β-Si₃N₄, interstitial N, defect charge +2, Cs point symmetry
functional: RPBE at r2SCAN's lattice
length of the defect's N-N bond: 1.187 Å

hexagonal GaN, interstitial N next to Ge on the Ga site, defect charge 0, Cs point symmetry
functional: HSE06 at r2SCAN's lattice
length of the defect's N-N bond: 1.422 Å